First-principles data

Ga4SbAs2P in P-42m by mBJ → m_e* 0.12 m0